Computed values

| formula | space group | functional | bulk modulus [GPa] |
|---|---|---|---|
| Fe6Pt2PdNi | P4mm | DFT (r2SCAN) | 188 |